According to DFT-PBEsol, AuGaNBr (R3m) has a formation energy per atom of 0.15 eV per atom.

At the WC level, CaCdAl (P-62m) (remark: doubtful: it includes the strain energy of another functional's geometry) shows a formation energy per atom of -0.25 eV per atom.